{"formula": "Ge2 I6 Sr1", "sg": "C2/m", "xc": "rev-vdW-DF2", "theoretical band gap [eV]": 2.23}
{"formula": "Bi1 Co1 Nb3", "sg": "P21/m", "xc": "r2SCAN+rVV10", "theoretical band gap [eV]": 0.00}
{"formula": "C1 Ge9", "sg": "Imm2", "case": "(100) facet, 3.8 Å film", "xc": "HSE", "theoretical band gap [eV]": 1.15}
{"formula": "Al5 Co1 Cu1 Pt1", "sg": "P4mm", "case": "(110) facet, 8.0 Å film", "xc": "HSE12s", "theoretical band gap [eV]": 0.00}